Calculated properties

TaZn₂ [P6₃/mmc, hexagonal], (11-22) slab
functional: DFT-r2SCAN
WF: 4.35 eV

ZrN [P6₃/mmc, hexagonal], (10-11) slab
functional: DFT-r2SCAN
WF: 3.07 eV
expt.: ZrN (Fm-3m): work function = 3.9 eV

LiZn₃Ga [P2₁/m, monoclinic], (010) slab
functional: DFT-r2SCAN
WF: 4.25 eV

Ag₃In₂ [P-3m1, trigonal], (10-10) slab
functional: DFT-r2SCAN
WF: 4.11 eV

MnCoAl₂ [I4/mmm, tetragonal], (112) slab
functional: DFT-r2SCAN
WF: 4.62 eV

HfCoAl₂ [Cmcm, orthorhombic], (170) slab, non-spin-polarized
functional: DFT-r2SCAN
WF: 3.79 eV

Nb2Co [I4/mcm], (111) surface, no spin
functional: DFT-r2SCAN
WF: 4.11 eV

Ho₅SiS₅ [C2/m, monoclinic], (101) slab
functional: DFT-r2SCAN
WF: 3.30 eV

Mo3Ir [Pm-3n], (111) surface
functional: DFT-PBEsol
WF: 4.37 eV

Sc₄GaS₃ [I4/mmm, tetragonal], (100) slab
functional: DFT-r2SCAN
WF: 3.45 eV

Sc₆In₂N [Fm-3m, cubic], (331) slab
functional: DFT-r2SCAN
WF: 3.57 eV

Co2RuGa [Fm-3m], (111) surface
functional: DFT-r2SCAN
WF: 4.63 eV

WC-type ZrTe, (11-20) slab
functional: r2SCAN+rVV10
WF: 3.70 eV

TiW₄ [C2/m, monoclinic], (010) slab
functional: DFT-r2SCAN
WF: 4.78 eV

Dy₆Ni₂Ga [Immm, orthorhombic], (011) slab, non-spin-polarized
functional: DFT-r2SCAN
WF: 3.18 eV

Th₃OsTe₂ [Pnma, orthorhombic], (013) slab
functional: DFT-r2SCAN
WF: 3.22 eV

Ta5Mo [P4/mmm], (110) surface
functional: DFT-r2SCAN
WF: 4.79 eV

Ta₅Re₃ [P4/mmm, tetragonal], (110) slab
functional: DFT-r2SCAN
WF: 4.69 eV

Ba₃Ag₃In [Cmcm, orthorhombic], (021) slab
functional: DFT-r2SCAN
WF: 2.33 eV

Ti3Nb2Mo [P21/m], (10-1) surface
functional: DFT-r2SCAN
WF: 4.52 eV

YMgCd [P-62m], (30-31) surface
functional: DFT-r2SCAN
WF: 3.51 eV

Mn₃Sn [Fm-3m, cubic], (331) slab
functional: DFT-r2SCAN
WF: 4.10 eV

NiAs-type IrSn, (21-30) slab
functional: DFT-r2SCAN
WF: 4.63 eV

Hf₆C [P-31m, trigonal], (0001) slab
functional: DFT-r2SCAN
WF: 4.44 eV